Calculated properties

r2SCAN gives P_O in B4 ZnO (neutral charge state with 1 unpaired electron) an on-site spring constant k_min of phosphorus in the most compliant direction of 10.9 eV/Å², an intermediate principal on-site spring constant k_mid of phosphorus of 12.8 eV/Å² and an on-site force constant of P along the stiffest direction of 13.3 eV/Å².

HSE06 gives P_Si in zinc blende SiC (net charge +1 e) an isotropic on-site force constant of P of 32.0 eV/Å².